First-principles data

We ran r2SCAN meta-GGA on CePt2Si2 [P4/nmm] and found that its average Bader volume per Ce atom is 19.2 Å^3, its average Bader volume per Pt atom is 23.0 Å^3 and its average Bader volume per Si atom is 12.0 Å^3.

We ran r2SCAN meta-GGA on Ti3Pd3GeSi2 [P-62m] and found that its average Bader volume per Ti atom is 10.5 Å^3, its average Bader volume per Pd atom is 18.6 Å^3, its average Bader volume per Ge atom is 15.3 Å^3 and its average Bader volume per Si atom is 16.6 Å^3.